First-principles data

| Crystal | Symmetry | Case | Method | Remark | γ_surf [J/m2] |
|---|---|---|---|---|---|
| O2Ru (001) | P42/mnm, no. 136 | 7.7 Å thick film | DFT (LDA) | doubtful: it includes the strain energy of another functional's geometry | 2.30 |